F on O's site next to Y on Zr's site in HfZrO4 in Pc (polar orthorhombic phase, Hf and Zr in alternate (001) planes, charge -1, spin 1/2, on the O site with 1 Hf and 2 Zr at a mean 2.11 Å, about C1 symmetry, nucleus: F with 1 Zr at 2.19 Å, 1 Hf at 2.21 Å and 1 Y at 2.34 Å, part of the defect, 2.19 Å from the atom with the most spin) was studied in DD-PBE0 on HSE06 geometries (remark: this charge is never the stable one), where its isotropic ¹⁹F hyperfine coupling constant equals -4.26 MHz, its anisotropic ¹⁹F hyperfine constant b (A∥ = a + 2b) equals 9.43 MHz and its ∫(ρ↑ − ρ↓) dV over the atom's Voronoi cell equals 0.019 electrons.

Within HSE, the complex formed by a Mn-for-Ga substitution and a F-for-N substitution in hexagonal gallium(III) nitride (charge +1, spin 5/2, about Cs symmetry, nucleus: F with 3 Ga at 2.14 to 2.22 Å and 1 Mn at 2.29 Å, part of the defect, 2.29 Å from the atom with the most spin) (remark: in a test radical the isotropic part was over 25% off the all-electron value) is found to have an isotropic ¹⁹F hyperfine coupling constant of 55.9 MHz and an anisotropic ¹⁹F hyperfine constant b (A∥ = a + 2b) of 8.58 MHz.